Crystal; Case; Method; Remark; WF [eV]
tantalum disulfide; sheet, parallel-stacked bilayer with S in the hollow position; PBE+rVV10L; -; 6.0
carbon; sheet, parallel-stacked bilayer with C in the hollow position; PBE; doubtful; 4.3